The point defect Y<sub>Hf</sub> in hafnium copper silicide (Hf<sub>4</sub>CuSi) [P4/mcc] (1 out of 16) was studied in PET-OMat-S (machine-learned potential), where its substitution energy equals 0.64 eV.
Ga<sub>6</sub>NP<sub>2</sub>As<sub>3</sub> [C2] was studied in vdW-DF-C09, where its calculated widest gap near the Fermi level equals 0.416 eV and its calculated gap between filled and empty levels equals 0.416 eV.
Within LDA, VCo intermetallic [Pm-3m] is found to have a magnetic moment of 0.90 μB/atom.
Within HSE, the point defect Na<sub>Ca</sub> in calcium gold tin germanide (Ca<sub>3</sub>AuSn<sub>3</sub>Ge<sub>2</sub>) [P31m] (1 out of 9) is found to have a substitution energy of 1.16 eV.
Within r²SCAN, Ge substituting for Sb in Ba2Mg4Sn3Sb [P-4m2] (1 in 4) is found to have a lattice constant a of 4.947 Å, a lattice constant c of 11.93 Å, a mean distance from the doped site to its 4 nearest neighbours of 2.791 Å and a change in volume per atom of -1.020 %.
Within HSEsol, the cobalt arsenide sulfide (010) surface [Pca2<sub>1</sub>] (slab thickness = 16.5 Å) (remark: doubtful: it includes the strain energy of another functional's geometry) is found to have a surface energy of 1.63 J/m2.
the AgBiSF<sub>2</sub> (100) surface [Cmcm] (slab thickness = 3.8 Å) was studied in HSE, where its calculated smallest direct gap equals 4.265 eV.
Within TASK, the point defect Ag<sub>Ga</sub> in zinc-blende gallium mononitride [F-43m] (1 out of 16) is found to have a net spin moment of the cell of 2 μB and a largest spin moment on one atom of 0.399 μB.